Task: estimate the PBEsol on HSE06 geometries result for the (Ti_Hf–V_O) defect complex in baddeleyite-type HfO2 (charge state 0, S = 1, O site with 3 Hf neighbors at 2.08 Å on average, approximate C1 symmetry).
Answer: total spin population on the Hf atoms 0.40 electrons, total spin population on the O atoms 0.39 electrons and total spin population on the Ti atoms 1.21 electrons